Task: estimate the r2SCAN+rVV10 result for C$_{4}$H$_{4}$N$_{6}$S$_{4}$Zn (P2$_{1}$2$_{1}$2$_{1}$).
Answer: calculated minimum direct band gap 3.32 eV

Q: What does r2SCAN+rVV10 give for TlAg2BiI6 (R3)?
A: The energy above the ground-state hull is 48 meV atom⁻¹, the cohesive energy is 2.41 eV/atom, the D$_{calc}$ is 6.14 g/cc and the ΔE$_{f}$ with SOC is -0.363 eV/atom.

Task: estimate the DFT-r2SCAN result for Ce3Ag4Sn4 (Immm).
Answer: electric field gradient (EFG) V$_{zz}$ at silver nuclei -2.99 ×10²¹ V/m² and EFG asymmetry parameter η at the Ag site 0.53

Task: estimate the DFT-r2SCAN result for hexagonal VSi$_{2}$.
Answer: unscreened Drude plasma frequency ħω_p 2.82 eV, minimum unscreened plasma energy over polarizations 2.38 eV, lowest plasmon excitation energy 21.25 eV, fraction of incident sunlight absorbed by an opaque specimen 51 %, fraction of daylight transmitted by a 10-nm-thick film 21 % and hyperbolic spectral bandwidth Δ(ħω) 0.00 eV
As measured, it has a plasma energy of 2.7 eV (optical).

Q: What does DFT-r2SCAN give for La$_{3}$Pd$_{4}$Au$_{2}$ (C2/m)?
A: The bulk modulus B$_{0}$ is 85 GPa.

Q: What does DFT-r2SCAN give for Mg2In9Sn (P4/mmm)?
A: The cell volume per atom is 25 Å^3/atom.

Q: What does DFT-r2SCAN give for Nb$_{3}$MoIr$_{4}$ (Pmmm)?
A: The cell volume per atom is 16 Å^3/atom.

Task: estimate the DFT-r2SCAN result for Sr$_{2}$Ca$_{6}$Pd (Fm$\bar{3}$m).
Answer: E$_{form}$ -0.2 eV/atom

Q: What does DFT-r2SCAN give for EuAl$_{2}$S$_{4}$ (Cccm)?
A: The μ_0M_s is 0.50 T.

Task: estimate the r2SCAN+U result for GaAlVF$_{6}$ (P312).
Answer: cell volume per atom 15 Å^3/atom

Task: estimate the DFT-r2SCAN result for Sn-119 Mossbauer data on Ti$_{5}$Ru$_{6}$Sn (Immm).
Answer: chemical isomer shift of tin relative to SnO$_{2}$ or CaSnO$_{3}$ 1.24 mm/s, nuclear quadrupole splitting of Sn 0.20 mm/s, electric field gradient (EFG) V$_{zz}$ at tin nuclei -2.26 ×10²¹ V/m² and EFG asymmetry parameter η at the Sn site 0.67

Q: What does r2SCAN+rVV10 give for BaPb$_{8}$As$_{6}$ (R$\bar{3}$)?
A: The avg. Bader vol. (Ba) is 26.6 Å^3, the avg. Bader vol. (Pb) is 31.2 Å^3 and the avg. Bader vol. (As) is 29.8 Å^3.